compound; space group; system; method; remark; result
reaction Cu(acac)2(g) + 3/2 [AlI3]2(g) + 5/2 H2(g) → CuAl(s) + 2 Al(acac)I2(g) + 5 HI(g); -; acac: acetylacetonate; optB88-vdW//rev-vdW-DF2; this method missed its lab check, putting depositions too far uphill; "electronic reaction energy 0.48 eV; reaction free energy with each gas at 1 bar (200 °C) -1.06 eV; reaction free energy with each gas at 1 bar (300 °C) -1.34 eV; reaction free energy with each gas at 1 bar (400 °C) -1.62 eV"
a-In-Ga-O (cation ratio In:Ga = 1:5); -; "Ga atom (bonded to 4 O; 3.33 Å from the defect) at interstitial H (charge -1; as a hydroxyl; nearest metals In at 2.5 Å, Ga at 2.6 Å, Ga at 2.6 Å, In at 3.0 Å and Ga at 3.2 Å)"; HSE06 on r2SCAN geometries; "such values missed their lab check; a learned potential made the glass; metals trap two of the electrons, and in HSE06 such forms are almost never as stable as charge +1"; quadrupole coupling C_Q of ⁷¹Ga -21.0 MHz
diamond cubic Si; Fd-3m; S on Si's site next to interstitial N, charge 0, spin 1/2, about Cs symmetry, nucleus: Si with 4 Si at 2.36 to 2.37 Å, 3.8 Å from the atom with the most spin, mean of 2 alike; PBEsol on HSE06 geometries; the cell is far too small for this state; net spin on the atom (in its Voronoi cell) 0.015 electrons
amorphous mixed oxide of indium, gallium and zinc in the atomic proportions 2:1:3; -; "O atom (neighbours Ga at 1.80 Å (which has 4 O), In at 2.05 Å (5 O), Zn at 2.08 Å (5 O); 2.51 Å from the defect) at an O vacancy holding two H (charge 0; as two H on metals; the missing O was bonded to 1 Ga and 3 Zn; nearest metals Zn at 1.9 Å, Zn at 2.0 Å, Zn at 2.5 Å, Ga at 3.2 Å and Zn at 3.3 Å)"; r2SCAN ΔSCF; "not checked against measurements; a learned potential made the glass"; core-level O 1s binding-energy shift (relative to its element's mean in the defect-free film) -0.42 eV
diamond-cubic Ge; Fd-3m; C on Ge's site next to N on Ge's site, net spin 1 μB at charge -2 and 0 μB at charge -3; HSE06; "it has rearranged away from the named sites; one charge is never the lowest (negative U); depends on the cell's size"; "mass-weighted displacement ΔQ between the charge states (-2/-3) 2.76 amu^½ Å; largest displacement of an atom between the charge states (-2/-3) 0.13 Å"
cubic B1 P1; F-43m; tensile loading in the [100] direction, uniaxial stress state; PBEsol; past the first instability in r2SCAN; "true tensile stress (at 30% tensile strain) 68.9 GPa; true tensile stress (at 32.5% tensile strain) 69.9 GPa; true tensile stress (at 35% tensile strain) 70.0 GPa; true tensile stress (at 37.5% tensile strain) 68.7 GPa; true tensile stress (at 40% tensile strain) 66.6 GPa"
Si2H6 adsorbed on hydroxylated wurtzite ZnO(0001), with 5.6 bridging OH per nm²; -; coverage 0.92 per nm², reacted: split into 2 × SiH3 (on O), 1 Si-Si bond opened; rev-vdW-DF2//r2SCAN+rVV10; "not checked against measurements; electrons probably enter the slab's conduction band, so it's sensitive to the cell and method; the slab has an unscreened polarization field; other products may be lower"; reactive adsorption energy from the gas (negative if exothermic) -1.96 eV
cubic Al1 Mo3; Pm-3n; substitutional Sb on the Al site; PBEsol on r2SCAN geometries; not checked against measurements; solution energy (against bulk Sb and bulk Al) 1.05 eV